DFT results

Hf2TiPd2Ni2Sb4 [P1], Co substituting for Ni (site 1 of 2), 1 in 6
functional: HSE06
density of states within about 0.4 eV of the Fermi energy: 0.205 states/eV per atom

CaAgF4 [#140], point defect Br_F, 1 of 16 replaced
functional: r²SCAN
remark: doubtful: the average over energy may be far from the value at the Fermi level itself, and can even change the other way
density of states within about 0.4 eV of the Fermi energy: 0.426 states/eV per atom

Pd13In3 [Amm2], neutral Pd vacancy (site 4 of 7), 32-atom cell
functional: r2SCAN+D3(BJ)-ATM
density of states within about 0.4 eV of the Fermi energy: 0.742 states/eV per atom

ZrCu5 [#191], point defect V_Cu× (8-fold site), calculated in a cell of 36 atoms
functional: TM
density of states within about 0.4 eV of the Fermi energy: 0.656 states/eV per atom

Ca4Ag2ZnGa [#166], point defect Li_Ag, 1 of 8 replaced
functional: r²SCAN
density of states within about 0.4 eV of the Fermi energy: 0.604 states/eV per atom

HfZr3CN3 [#99]
functional: MS1
density of states within about 0.4 eV of the Fermi energy: 0.284 states/eV per atom

TaIr [#51], point defect Au_Ir (site 1 of 2), 1 of 12 replaced
functional: r2SCAN+rVV10
density of states within about 0.4 eV of the Fermi energy: 0.700 states/eV per atom

Zr3Ta3Al2C4 [#156], point defect Sn_Al (next to 6 Al, 3 Ta and 3 Zr), 1 of 6 replaced
functional: r2SCAN-L
density of states within about 0.4 eV of the Fermi energy: 0.315 states/eV per atom

Mg4AuCu2Ga [#12]
functional: PBEsol
density of states within about 0.4 eV of the Fermi energy: 0.295 states/eV per atom

Ba2ZnAl7 [#115], point defect V_Ba×, calculated in a cell of 40 atoms
functional: HSE06
density of states within about 0.4 eV of the Fermi energy: 0.300 states/eV per atom

V13Mo3 [#38], point defect v_Mo× (next to 3 Mo and 11 V), calculated in a cell of 32 atoms
functional: r²SCAN
density of states within about 0.4 eV of the Fermi energy: 1.292 states/eV per atom

V6AuSi [Pm-3], neutral Au-on-V antisite, 32-atom cell
functional: r²SCAN
remark: doubtful
density of states within about 0.4 eV of the Fermi energy: 1.009 states/eV per atom
spin polarization near EF: -2.08 %
total magnetic moment per cell: 6.149 μB
maximum local spin moment: 0.803 μB